Computed values

According to r²SCAN, Ca2Rh4PdAs3 (space group P-4m2) has an ε2 at 3 eV excluding the intraband (Drude) term of 11 and an ε2 at 5 eV excluding the intraband (Drude) term of 5.9. At the r²SCAN level, Sc6Ir5Ge (space group Immm) shows an ε2 at 0.5 eV excluding the intraband (Drude) term of 124, an ε2 at 0.75 eV excluding the intraband (Drude) term of 99, an ε2 at 1 eV excluding the intraband (Drude) term of 60, an ε2 at 1.25 eV excluding the intraband (Drude) term of 32, an ε2 at 1.5 eV excluding the intraband (Drude) term of 19 and an ε2 at 2 eV excluding the intraband (Drude) term of 11. At the r²SCAN level, SrCaPd2As2 (space group P-3m1, no. 164) shows an ε2 at 3 eV excluding the intraband (Drude) term of 7.0 and an ε2 at 5 eV excluding the intraband (Drude) term of 6.0. According to r²SCAN, Ca6Au5Zn (space group Immm, no. 71) has an ε2 at 3 eV excluding the intraband (Drude) term of 6.1 and an ε2 at 5 eV excluding the intraband (Drude) term of 5.4. According to r²SCAN, RhZn13 (space group C2/m, no. 12) has an ε2 at 0.5 eV excluding the intraband (Drude) term of 67, an ε2 at 0.75 eV excluding the intraband (Drude) term of 40, an ε2 at 1 eV excluding the intraband (Drude) term of 34, an ε2 at 1.25 eV excluding the intraband (Drude) term of 36, an ε2 at 1.5 eV excluding the intraband (Drude) term of 41 and an ε2 at 2 eV excluding the intraband (Drude) term of 38. According to r²SCAN, La4RuCu (space group C2/c, no. 15) has an ε2 at 0.5 eV excluding the intraband (Drude) term of 71, an ε2 at 0.75 eV excluding the intraband (Drude) term of 47, an ε2 at 1 eV excluding the intraband (Drude) term of 37, an ε2 at 1.25 eV excluding the intraband (Drude) term of 25, an ε2 at 1.5 eV excluding the intraband (Drude) term of 20 and an ε2 at 2 eV excluding the intraband (Drude) term of 18. At the r²SCAN level, MoRhPd (space group I4mm, no. 107) shows an ε2 at 3 eV excluding the intraband (Drude) term of 21 and an ε2 at 5 eV excluding the intraband (Drude) term of 7.0. At the r²SCAN level, CaCu2GaGe (space group Imm2, no. 44) shows an ε2 at 0.5 eV excluding the intraband (Drude) term of 17, an ε2 at 0.75 eV excluding the intraband (Drude) term of 26, an ε2 at 1 eV excluding the intraband (Drude) term of 16, an ε2 at 1.25 eV excluding the intraband (Drude) term of 14, an ε2 at 1.5 eV excluding the intraband (Drude) term of 15 and an ε2 at 2 eV excluding the intraband (Drude) term of 14. According to r²SCAN, MnNi2Ga2 (space group P-3m1) has an ε2 at 0.5 eV excluding the intraband (Drude) term of 43, an ε2 at 0.75 eV excluding the intraband (Drude) term of 30, an ε2 at 1 eV excluding the intraband (Drude) term of 22, an ε2 at 1.25 eV excluding the intraband (Drude) term of 15, an ε2 at 1.5 eV excluding the intraband (Drude) term of 15 and an ε2 at 2 eV excluding the intraband (Drude) term of 14. According to r²SCAN, YRhIn (space group P-62m, no. 189) has an ε2 at 3 eV excluding the intraband (Drude) term of 14 and an ε2 at 5 eV excluding the intraband (Drude) term of 7.4. At the r²SCAN level, LaCuGe (space group P63/mmc) shows an ε2 at 3 eV excluding the intraband (Drude) term of 13 and an ε2 at 5 eV excluding the intraband (Drude) term of 10. At the r²SCAN level, YMg5Pd6 (space group P2/m) shows an ε2 at 3 eV excluding the intraband (Drude) term of 7.2 and an ε2 at 5 eV excluding the intraband (Drude) term of 4.2.